Computed values

Crystal, Symmetry, Case, Theory, Remark, Result
Pt₃Te₂, #155, "(11-20) in-plane biaxial strain of +1.5%, no out-of-plane cell relaxation", PET-OMat-S (machine-learned potential), -, energy relative to the unstrained structure 6.958 meV atom⁻¹; avg. in-plane stress (+ = tension) 3.241 GPa
tetragonal YC2, I4/mmm, "+2% uniaxial strain along [110], other dimensions held", PET-OMat-S (machine-learned potential), -, energy relative to the unstrained structure 3.201 meV atom⁻¹; uniaxial stress (tension positive) 3.565 GPa
β-zinc pyrovanadate, #12, "+3.6% shear, axes [010] and [100]", DFT (r2SCAN), -, energy relative to the unstrained structure 0.924 meV atom⁻¹; shear stress σs 0.684 GPa
ZrNbW₄Cr₂N₄, #107, under uniaxial strain of +1.2% in the [001] direction, DFT-PBEsol, doubtful, energy relative to the unstrained structure 2.326 meV atom⁻¹
NaLaNiCuAs2, P-6m2, -1.6% biaxial strain in the (0001) plane, PET-OMat-S (machine-learned potential), -, energy relative to the unstrained structure 6.183 meV atom⁻¹; avg. in-plane stress (+ = tension) -3.094 GPa
Ti₉Al₃C₂N, #164, (10-10)-plane biaxial strain: -2.4%, MACE-MPA-0 (machine-learned potential), -, energy relative to the unstrained structure 15.93 meV atom⁻¹; avg. in-plane stress (+ = tension) -7.792 GPa
Pb₃SnSe₂Te₂, #123, under uniaxial strain of -1.5% in the [110] direction, MS1, -, energy relative to the unstrained structure 2.991 meV atom⁻¹; uniaxial stress (tension positive) -2.050 GPa
Fe₂CoCuB₄, #44, "[100] axis strained by -2.4%, remaining dimensions unchanged", MACE-MPA-0 (machine-learned potential), -, energy relative to the unstrained structure 4.952 meV atom⁻¹; uniaxial stress (tension positive) -8.754 GPa
SrPd2Si2, P4/nmm, +2.25% shear strain between [001] and [110], PET-OMat-S (machine-learned potential), -, energy relative to the unstrained structure 1.332 meV atom⁻¹; shear stress σs 1.010 GPa
ordered GaTe₀.₅S₀.₅, #160, under uniaxial strain of -1% in the [1-100] direction, rev-vdW-DF2, -, energy relative to the unstrained structure 0.641 meV atom⁻¹; uniaxial stress (tension positive) -0.709 GPa
Y₂Ni₄AlSi₃, #115, (001)-plane biaxial strain: -0.8%, PET-OMat-S (machine-learned potential), -, energy relative to the unstrained structure 0.849 meV atom⁻¹; avg. in-plane stress (+ = tension) -1.111 GPa
AgCd2GaS4, Pmn21, "-3.6% uniaxial strain along [001], other dimensions held", PET-OMAD-S+D3(BJ) (machine-learned potential), -, energy relative to the unstrained structure 10.10 meV atom⁻¹; uniaxial stress (tension positive) -4.074 GPa
HgZn4S3Se2, Imm2, "+2.4% biaxial strain in the (100) plane, other dimensions held", PET-OMat-S (machine-learned potential), -, energy relative to the unstrained structure 10.89 meV atom⁻¹; avg. in-plane stress (+ = tension) 3.022 GPa
Ga3Al3P4N2, P3m1, -1.2% biaxial strain in the (11-20) plane, PET-OMat-S+D3(BJ) (machine-learned potential), -, energy relative to the unstrained structure 3.265 meV atom⁻¹; avg. in-plane stress (+ = tension) -2.649 GPa
Fe₇Mn₃, #156, "+2.25% shear, axes [0001] and [11-20]", PET-OMat-S (machine-learned potential), -, energy relative to the unstrained structure 1.808 meV atom⁻¹; shear stress σs 2.472 GPa
PuCoC₂, #38, (001)-plane biaxial strain: +1.5%, CHGNet 0.3.0 (machine-learned potential), -, energy relative to the unstrained structure 2.975 meV atom⁻¹; avg. in-plane stress (+ = tension) 2.622 GPa
HfCoSi, #62, (010)-plane biaxial strain: +2%, MACE-MPA-0 (machine-learned potential), -, energy relative to the unstrained structure 8.433 meV atom⁻¹; avg. in-plane stress (+ = tension) 4.478 GPa
TiNi₅, #65, (001)-plane biaxial strain: -1.5%, MEAM (force field), -, energy relative to the unstrained structure 4.862 meV atom⁻¹; avg. in-plane stress (+ = tension) -4.546 GPa
Ba₂SeH₂, #139, under uniaxial strain of +0.8% in the [100] direction, DFT-PBEsol, -, energy relative to the unstrained structure 0.280 meV atom⁻¹; uniaxial stress (tension positive) 0.562 GPa
trinickel silicide, #221, (110)-plane biaxial strain: +1%, GFN1-xTB (tight binding), -, energy relative to the unstrained structure 1.058 meV atom⁻¹; avg. in-plane stress (+ = tension) 0.721 GPa
Fe₃CoPtNi₇, #47, (001)-plane biaxial strain: -0.5%, EAM (force field), -, energy relative to the unstrained structure 0.249 meV atom⁻¹; avg. in-plane stress (+ = tension) -0.722 GPa
Pt₃Ag₇, #12, (001)-plane biaxial strain: +0.75%, PET-OMAD-S (machine-learned potential), -, energy relative to the unstrained structure 0.987 meV atom⁻¹; avg. in-plane stress (+ = tension) 1.313 GPa
ordered AgCl₀.₅I₀.₅, #156, under uniaxial strain of +1% in the [11-20] direction, DFT-PBEsol, -, energy relative to the unstrained structure 0.133 meV atom⁻¹; uniaxial stress (tension positive) 0.155 GPa
UFeGa, #189, under uniaxial strain of +2.4% in the [0001] direction, MACE-MPA-0 (machine-learned potential), -, energy relative to the unstrained structure 3.350 meV atom⁻¹; uniaxial stress (tension positive) 2.768 GPa